DFT results

r2SCAN+rVV10 run on clean p(2×2)-reconstructed Si(100) surface with asymmetric (buckled) dimers after uptake of 0.8 HCl/nm², in-plane supercell area: 1.18 nm2 (remark: this method missed its lab check on level shifts) finished: shift of the vacuum level from the unmodified surface (against the potential deep in the slab) = 0.07 eV
RPBE//r2SCAN+rVV10 run on structurally rearranged, initially clean (001) face of monoclinic HfO2 with 0.9 oxygen atoms per square nanometer each replaced by 2 Br, in-plane supercell area: 1.05 nm2 finished: shift of the vacuum level from the unmodified surface (against the potential deep in the slab) = 0.32 eV
r2SCAN+rVV10 run on hydroxylated bixbyite In2O3(111) surface bearing 3.4 bridging OH/nm², after 1.1 OH/nm² were substituted by F, in-plane supercell area: 1.78 nm2 finished: shift of the vacuum level from the unmodified surface (against the potential deep in the slab) = 0.51 eV
rev-vdW-DF2//r2SCAN+rVV10 run on Cl-adsorbed monolayer MoS2 at a coverage of 11.5 Cl nm⁻², in-plane supercell area: 1.40 nm2 (remark: a rebuilt layer, which a real surface needn't reach) finished: shift of the vacuum level from the unmodified surface (against the potential deep in the slab) = 0.72 eV